Simulation summary

## Bi2Te3 in R-3m
HSE06+D3 results
magnetic moment per atom: 0.00 μB/atom